Calculated properties

We ran r2SCAN+rVV10 on the H2O2/RuAl(110) adsorption system with a bare substrate (coverage 1.00 per nm², reacted: split into 2 × OH (on Al and Ru), 1 O-O bond opened) (remark: this method missed its lab check; other products may be lower) and found that its E_ads for reactive adsorption from the gas phase (negative if exothermic) is -5.42 eV.

When interfacial S in the Rh(111)/Si3N4(0001) coincidence interface (beta polymorph of Si3N4) (1.56 nm² of interface per solute atom, surface cell ratio 25:3, relative rotation 30°, residual Si3N4 strain 2% / 2%) is calculated with r2SCAN (remark: not checked against measurements; an idealized interface, with no sites tried inside the Si3N4; the host has moments that may be an artifact), the free-surface segregation energy of a solute from a substitutional site in bulk Rh to the Rh fracture surface (negative if bound) is -3.51 eV.

We ran LAK on r2SCAN geometries on an O atom (bonded to 4 In; 3.98 Å from the defect) at an O vacancy (charge +2; the missing O was bonded to 4 In; nearest metals In at 2.2 Å, In at 2.4 Å, In at 2.4 Å, In at 2.7 Å and In at 4.0 Å) in amorphous In2O3 (a-In2O3) (remark: such values missed their lab check; a learned potential made the glass; the sign means little, as η is near 1) and found that its NQCC C_Q for ¹⁷O is 0.69 MHz.

When InRh2La2 in P4/mbm, no. 127 (geometry optimized at the r²SCAN level) is calculated with LAK, the ballistic-limit conductance per cross-sectional area, current crossing the (001) plane is 0.406 ×10¹⁵ S/m², the ballistic-limit conductance per cross-sectional area, current crossing the (100) plane is 0.264 ×10¹⁵ S/m², the ballistic-limit conductance per cross-sectional area, current crossing the (110) plane is 0.258 ×10¹⁵ S/m², the ballistic-limit conductance per cross-sectional area, current crossing the (101) plane is 0.390 ×10¹⁵ S/m² and the ballistic-limit conductance per cross-sectional area, current crossing the (111) plane is 0.374 ×10¹⁵ S/m².

When O⁻ formation from gas-phase BOBr⁻ by neutral loss of BBr is calculated with ωB97M-V//ωB97X-D3(BJ) (remark: not checked against measurements), the energy change on dissociation at 0 K is 7.21 eV.

We ran r2SCAN+rVV10 on a full inhibitor layer of (tert-butyl)(dimethylamino)dimethylsilane (bound by SiMe2(tBu)(NMe2) + H* → SiC6H15* + C2H7N) on amorphous SiO2 surface bearing 4.1 OH groups per nm² (grafting density 2.1 molecules/nm², 1.45 nm² simulation cell) (remark: this method missed its lab check on layers' densities and losses; one patch of a glass that a learned potential made; the slab has a lower form) and found that its average energy change of the reaction per molecule is -0.99 eV and its reaction energy for reinstating the most weakly bound molecule in the layer is -0.75 eV.

When InMe3 adsorbed on Mo(110), with half a layer of O in threefold hollows (2×1) (coverage 0.89 per nm², reacted: split into InCH3 (on Mo) and 2 × CH3 (on Mo), 2 In-C bonds opened) is calculated with r2SCAN+rVV10 (remark: not checked against measurements; other products may be lower), the E_ads for reactive adsorption from the gas phase (negative if exothermic) is -2.27 eV.

We ran PBE0-D3(BJ)//ωB97X-D3(BJ) on the electron-impact fragmentation of Ti(CF3)Cl3 gas into the anion TiCl3⁻ and the cation CF3⁺ (remark: not checked against measurements) and found that its reaction threshold energy from thermochemistry at 0 K is 8.90 eV.

When trisilylamine adsorbed on Si(111), with one CH3 on each top Si atom (molecular adsorption, coverage 0.87 nm⁻²) is calculated with r2SCAN+rVV10, the surface distortion energy is 0.00 eV, the adsorbate deformation energy is 0.01 eV, the interaction energy (E_int) of the distorted fragments, adsorbate and surface is -0.39 eV and the nonlocal vdW term of the adsorption energy is -0.27 eV.

We ran scalar-relativistic MP2 on a neutral Cl atom interacting with a neutral Y atom in vacuum (state: lowest found, energy reference: free atoms) (remark: not checked against measurements; less sure, as one determinant describes the pair poorly) and found that its E_int at R = 1.1 Å is 83.60 eV.

We ran r2SCAN on a self-supporting film (orientation (110), thickness 2.96 nm) of AlIr in Pm-3m, no. 221 (thickness of 14 atomic planes) (remark: this method missed its lab check on elements' work functions) and found that its work function Φ is 5.11 eV.

When the Si-terminated C54 TiSi2(111) slab with Rh substituted at one Si site 0.6 Å below the surface (c > b > a cell setting, Rh does not stay on the site when relaxed) is calculated with rev-vdW-DF2 (remark: this method missed its lab check on pure metals; the clean surface is partly reconstructed; metastable, as a structure with a displaced host atom lies lower), the substitution energy of Rh for Si relative to bulk Rh and bulk Si is 0.52 eV and the segregation energy relative to the equivalent site 4.4 Å below the surface (negative if this site is favored) is 0.00 eV.

When a pair made of a carbon substitutional on oxygen and interstitial hydrogen (C_O–H_i) in ordered Hf0.5Zr0.5O2 in Pc, no. 7 (polar orthorhombic phase, Hf and Zr in alternate (001) planes, charge +3, at a 3-fold site of O, C1 symmetry, local vibrational mode: the 3rd highest of 5, a bend or wag of H across its bond to C) is calculated with r2SCAN (remark: the structure may be metastable in r2SCAN), the H→D isotope shift of the defect's harmonic vibrational frequency is -229.7 cm⁻¹, the harmonic H/D frequency ratio with the defect's H replaced by D is 1.236 and the Δω_harm (¹²C→¹³C at defect C) is -8.5 cm⁻¹.

We ran PBEsol on Zn diffusion along the Σ7 (321)[-111] symmetric tilt grain boundary in fcc Al (remark: the same calculation in r2SCAN missed its lab check) and found that its activation enthalpy of diffusion in the [-111] direction, including any defect formation enthalpy is 0.99 eV, its activation enthalpy of diffusion in the [1-45] direction, including any defect formation enthalpy is 0.99 eV, its activation energy in the easiest direction minus the bulk value is -0.30 eV and its E_a,gb(min) − E_a,bulk + ΔE_seg is -0.52 eV.

We ran optB88-vdW//rev-vdW-DF2 on the reaction SiCl3F* → SiCl2F* + Cl* on Si-terminated tetragonal MoSi2(112) (remark: the same calculation in rev-vdW-DF2 missed its lab check) and found that its E_TS − E_IS, with the adsorbed reactant as initial state is 0.59 eV and its E_TS − E(gas-phase reactant) is 0.10 eV.

We ran harmonic transition-state theory on RPBE//rev-vdW-DF2 on the splitting of an adsorbed N2 molecule into 2 N adatoms on F-precovered Ir(211), F coverage 11.0 nm⁻² (surface cell area 1.09 nm²) (remark: the layer rearranges into a higher form than its reference, and a lower one may exist; the barrier may be too high, as the path starts above the reactants' lowest state) and found that its 300 °C reverse rate constant per site at unit coverages, log10(k/s⁻¹) is 7.1.

When a free-standing (001) film of 6 cation layers cut from polar orthorhombic (Pca21) HfO2 (polar axis c, 1×2 cell, with 2 × (OH⁻ added on the positive face and H⁺ added on the negative face), doped with 1 Y for Hf and 1 interstitial H per 52 Å² cell, dopants in the outermost cation layer at the polarization's negative face) is calculated with r2SCAN+rVV10 (remark: not checked against measurements), the solution energy (taking up bixbyite Y2O3 and H2O and giving off monoclinic HfO2) is -1.852 eV per Y.

We ran PBEsol on cadmium on a lattice site (CdAg) in elemental silver (remark: this method missed its lab check) and found that its elastic dipole P, with P_ij = P δ_ij (positive for expansion of the host) is 2.0 eV.

When H2 adsorbed on bare β-Ga2O3(010) (coverage 0.73 per nm², intact) is calculated with r2SCAN+rVV10 (remark: the surface is metastable, as it has a lower form; at best metastable, as a reacted form is lower in r2SCAN+rVV10), the surface distortion energy is 0.04 eV, the adsorbate deformation energy is 0.01 eV, the interaction energy (E_int) of the distorted fragments, adsorbate and surface is -0.31 eV, the nonlocal vdW term of the adsorption energy is -0.06 eV, the ΔZPVE upon adsorption is 0.12 eV and the highest harmonic ν̃ of the adsorbate is 4059 cm⁻¹.

When the gas-phase reaction RuO4 + SiH3OH → RuO3(OSiH3)(OH) (second reactant: a molecular model of a lone silanol, in its smallest model; surface modeled: silica) is calculated with ωB97X-D3(BJ) (remark: a species has a lower, rearranged form), the H···O separation in the product after cleavage of this bond is 3.24 Å, the MBO of the broken H–O bond in the product is 0.00, the r_Ru–O (new bond, product geometry) is 1.89 Å, the Mayer bond order of the product's new ruthenium–oxygen bond is 0.89, the r_H–O (new bond, product geometry) is 0.97 Å and the Mayer bond order of the product's new hydrogen–oxygen bond is 0.94.

When the reaction HfCl4 → HfCl3* + Cl* at a full inhibitor layer of 1,3-diisopropylimidazol-2-ylidene (bound by IiPr → C9H15N2* + ½ H2; 1.3 per nm²), less one molecule per cell, on W(110) (clean surface) (1.48 nm² periodic slab, gas held at 10 Pa) is calculated with transition-state theory on rev-vdW-DF2//r2SCAN+rVV10 (remark: not checked against measurements; from a constrained structure, not a true saddle; with estimated vibrations), the log10 of the rate constant from the adsorbed state in s⁻¹ at 250 °C is 8.4.

We ran transition-state theory on rev-vdW-DF2//r2SCAN+rVV10 on the reaction HfCp(NMe2)3 → Hf(C5H5)(NMe2)2* + NMe2* (HfCp(NMe2)3 = (cyclopentadienyl)tris(dimethylamido)hafnium) at a full inhibitor layer of 1,3-dimethylimidazol-2-ylidene (bound by IMe → C5H7N2* + ½ H2; 3.8 per nm²) on Ru(0001) (clean surface) (1.57 nm² periodic slab, gas held at 10 Pa) (remark: not checked against measurements; a surface atom is drawn up, over an unknown barrier; from a constrained structure, not a true saddle; with estimated vibrations) and found that its log10 of the rate constant from the adsorbed state in s⁻¹ at 250 °C is -45.7.

We ran transition-state theory on optB88-vdW//r2SCAN+rVV10 on the reaction MoCl5 → MoCl4* + Cl* at a full inhibitor layer of butanethiol (bound by BuSH → C4H9S* + ½ H2; 5.6 per nm²) on clean TiN(100) surface (1.78 nm² periodic slab, gas held at 10 Pa) (remark: not checked against measurements; from a constrained structure, not a true saddle; other bonds change too; the inhibitors move aside, over an unknown barrier; the reference layer relaxed to a lower form; the top may be a constrained point on the way into the layer; with estimated vibrations) and found that its log10(k_rev/s⁻¹) at 400 °C is 0.3.

When oxygen vacancy in amorphous indium–zinc oxide (In:Zn atomic ratio 2:1) (sample #3, 168 atoms) is calculated with HSE06 (relaxed in HSE06) + transition-state theory with r2SCAN prefactors (remark: a learned potential made the glass; not checked against measurements; corrected for the glass's own relaxation; a lower path may be missing), the log10 of the defect diffusion coefficient in cm²/s for charge state +2 at 100 °C is -16.1, the log10 of the defect diffusion coefficient in cm²/s for charge state +2 at 200 °C is -12.7, the log10 of the defect diffusion coefficient in cm²/s for charge state +2 at 300 °C is -10.6 and the log10 of the defect diffusion coefficient in cm²/s for charge state +2 at 400 °C is -9.2.

We ran ωB97M-V without VV10//ωB97X-D3(BJ) on gaseous ZrCp(NMe2)3 (name: (cyclopentadienyl)tris(dimethylamido)zirconium) (remark: not checked against measurements) and found that its isotropic static electronic polarizability is 29.7 Å^3.

We ran ωB97M-V//ωB97X-D3(BJ) on gaseous Hf(OEt)4 (name: tetraethoxohafnium) and found that its O 2p contribution to the hole orbital after ionisation without geometry relaxation is 76 %, its H 1s contribution to the hole orbital after ionisation without geometry relaxation is 15 %, its C 2p contribution to the hole orbital after ionisation without geometry relaxation is 8 % and its rms radius of the hole orbital for vertical ionization is 2.5 Å.

When [Pt(OH)6]²⁻ in aqueous solution (singlet octahedral complex) is calculated with B3LYP-D4/C-PCM with no outer waters, the highest ν_harm is 3770 cm⁻¹.

When a Ga atom (bonded to 5 O; 3.95 Å from the defect) at an O vacancy (charge +2; the missing O was bonded to 1 Ga and 2 Zn; nearest metals Zn at 2.2 Å, Ga at 2.5 Å, Zn at 2.8 Å, Ga at 3.1 Å and Ga at 3.5 Å) in amorphous InGaZnO4 (a-InGaZnO4) is calculated with r2SCAN (remark: not checked against measurements; a learned potential made the glass; without the cell's charged background, about 0.2 eV higher per unit of positive charge; with the core hole its sign may differ), the Ga 1s binding energy shift in the initial-state approximation, relative to the Ga mean in the pristine film is 0.32 eV and the initial-state Ga 1s core-level shift (CLS) from the same atom's binding energy in the pristine structure is 0.12 eV.

We ran r2SCAN on Mo migration by the vacancy mechanism in Ta in Im-3m (on Ta's site, paired with a vacancy of Ta) (remark: not checked against measurements) and found that its migration energy for three-dimensional diffusion is 1.32 eV, its maximum saddle-point energy of the dopant-moving jumps, with the lowest dopant–vacancy pair as zero is 1.32 eV and its vacancy–solute binding energy, positive for attraction is 0.09 eV.

When gaseous GeMe2F (name: fluorodimethylgermanium) is calculated with ωB97X-D3(BJ), the Hirshfeld charge on Ge is 0.38 e, the Hirshfeld charge per methyl ligand is -0.06 e, the Hirshfeld charge on F is -0.27 e, the Hirshfeld N_α − N_β for the Ge atom is 0.70, the Hirshfeld N_α − N_β for each methyl ligand is 0.12 and the Hirshfeld N_α − N_β for the F atom is 0.06.

When monolayer GeS in the SnS structure (at -2% strain along the armchair axis with the other axis held, in a form with no polar shift, on the polar form's lattice) is calculated with r2SCAN+rVV10 (remark: not checked against measurements), the total energy with respect to the polar structure is 754.32 meV per 4-atom cell.

We ran binary-encounter-Bethe (BEB) theory on Hartree-Fock orbitals with an ωB97M-V threshold on gaseous SiMeI3 (name: triiodo(methyl)silane) (remark: not checked against measurements) and found that its total cross section for ionization by electron impact at 10 eV is 0.145 Å², its total cross section for ionization by electron impact at 12 eV is 1.87 Å², its total cross section for ionization by electron impact at 15 eV is 5.54 Å², its total cross section for ionization by electron impact at 20 eV is 10.9 Å², its total cross section for ionization by electron impact at 30 eV is 17.0 Å² and its total cross section for ionization by electron impact at 50 eV is 20.7 Å².